Within rVV10, neutral antisite selenium on the lead sublattice in CdPbSSe (No. 160) (periodic cell with 28 atoms) is found to have a calculated widest gap near the Fermi level of 0.976 eV and a calculated gap between filled and empty levels of 0.976 eV.
Tellurium on the arsenic site (site 2 of 3) in AlAs3Ga5P3 (No. 6) (1 out of 6) was studied in DFT-LDA, where its calculated widest gap near the Fermi level equals 0.910 eV and its calculated gap between filled and empty levels equals 0.000 eV.
Within r2SCANh, a neutral selenium monovacancy in HgMgSeTe (No. 156) (periodic cell with 36 atoms) is found to have a calculated widest gap near the Fermi level of 1.409 eV and a calculated gap between filled and empty levels of 1.409 eV.
A neutral sulfur monovacancy (site 1 of 2) in Mg2S3Sn (No. 71) (periodic cell with 30 atoms) was studied in DFT (PBEsol), where its calculated widest gap near the Fermi level equals 0.490 eV and its calculated gap between filled and empty levels equals 0.490 eV.
ordered In1.5Ga0.5O3 (No. 146) was studied in DFT-LDA, where its calculated widest gap near the Fermi level equals 1.400 eV and its calculated gap between filled and empty levels equals 1.400 eV.
Neutral antisite indium on the aluminum sublattice (site 4 of 5) in Al5As6In (No. 156) (periodic cell with 48 atoms) was studied in DFT (PBE), where its calculated widest gap near the Fermi level equals 1.025 eV and its calculated gap between filled and empty levels equals 1.025 eV.
Within DFT (PBE), neutral antisite sulfur on the tellurium sublattice in GeSSnTe (No. 160) (periodic cell with 28 atoms) is found to have a calculated widest gap near the Fermi level of 0.510 eV and a calculated gap between filled and empty levels of 0.510 eV.
Within PBE0, a neutral magnesium monovacancy (site 1 of 2) in Mg2N4SiSn (No. 82) (periodic cell with 32 atoms) is found to have a calculated widest gap near the Fermi level of 1.394 eV, a calculated gap between filled and empty levels of 1.171 eV, a net spin moment of the cell of 2 μB and a largest spin moment on one atom of 0.352 μB.
Phosphorus on the silicon site (site 7 of 7) in ordered Ge0.125Si0.875 (No. 6) (1 out of 28) was studied in r2SCAN meta-GGA, where its calculated widest gap near the Fermi level equals 0.550 eV and its calculated gap between filled and empty levels equals 0.000 eV.
Neutral antisite nickel on the palladium sublattice (site 3 of 3) in Ni3Pd3Rb4S8 (No. 5) (periodic cell with 36 atoms) was studied in HSE06 hybrid DFT, where its calculated widest gap near the Fermi level equals 2.249 eV and its calculated gap between filled and empty levels equals 2.249 eV.
Tin on the silicon site in barium aluminosilicate (BaAl2Si2O8) (No. 147) (1 out of 6) was studied in HSE06@PBE, where its calculated widest gap near the Fermi level equals 5.866 eV and its calculated gap between filled and empty levels equals 5.866 eV.
Phosphorus on the sulfur site in HfSSe (No. 164) (x_P = 12.5%) was studied in r2SCAN+D3(BJ) (remark: doubtful), where its calculated widest gap near the Fermi level equals 0.544 eV.